InPbTe (space group R-3m) / LDA / density of states N(E) averaged over approximately EF ± 0.2 eV: 0.130 states/eV per atom